trigonal AgAsO6Te [#163], tellurium-on-arsenic antisite defect (TeAs), host decomposition products as atomic reservoirs / r²SCAN with HSE06 band edges (remark: further charges may be stable) / formation energy with Fermi level at valence band top (charge +1) -0.53 eV / formation energy with Fermi level at valence band top (charge -1) 3.79 eV
orthorhombic Co3Hf2Pt3 [#47] / r²SCAN / field gradient Vzz (Hf) 3.80 ×10²¹ V/m² / quadrupole coupling size (Hf) 309 MHz / highest NQR line (Hf) 60.9 MHz
α-Al4C4Si, conduction electrons / HSE06 + spin-orbit coupling / Seebeck coefficient at 900 K (doping 1e+18 per cm³) -607 μV/K / Seebeck coefficient at 900 K (doping 1e+19 per cm³) -410 μV/K / Seebeck coefficient at 900 K (doping 1e+20 per cm³) -220 μV/K / Seebeck coefficient at 900 K (doping 1e+21 per cm³) -70 μV/K
monoclinic AlAu2Cu6 [#12] / r²SCAN / field gradient Vzz (Au) 8.53 ×10²¹ V/m² / field gradient's asymmetry (Au) 0.72 / quadrupole coupling size (Au) 113 MHz / highest NQR line (Au) 61.1 MHz
FrVS3 [P-1] / r²SCAN+rVV10 shifted to the HSE06 gap / refractive index at long wavelengths 2.56 / electronic permittivity 6.64 / refractive index at 589 nm 2.66 / birefringence at long wavelengths 0.668 / birefringence at 589 nm 0.585 / onset of direct absorption at 1 per μm 1.64 eV
triclinic ordered CuIn0.5Al0.5Se0.5S1.5 [#1] / GW (G0W0@r²SCAN) / computed least direct gap 1.87 eV / computed band gap with spin-orbit coupling 1.87 eV / computed least direct gap with spin-orbit coupling 1.87 eV
tetragonal Ni5V4 [#139] / r²SCAN / mean spins with what they induce (V) 1.02 μB
KMnP [P4/nmm] / r²SCAN / Neel temperature 347 K / fastest magnon speed 36 km/s